According to r²SCAN, a regular C-C bond plus Cl near the SiO₂-on-4H-SiC interface, polar faces, model 4 (1.1 Å into the 4H-SiC from interface 1, the Si face, (0001), of 4H-SiC against SiO2) (remark: one site in one model; shallow levels aren't counted; the passivant doesn't stay bonded at the defect; the defect moves or rebonds away from this site; its depth differs with its charge) has a stable charge with the Fermi level at the VBM of 4H-SiC of 1 e and a stable charge with the Fermi level at the CBM of 4H-SiC of -1 e.